First-principles data

[r2SCAN meta-GGA] Cs2PbBr4 (space group C2/m), (100) surface, 6.2 Å film: specific surface energy = 0.17 J m-2
[DFT (PBEsol)] CaHg2 (space group P6/mmm), (11-20) surface, 12.2 Å film: specific surface energy = 0.86 J m-2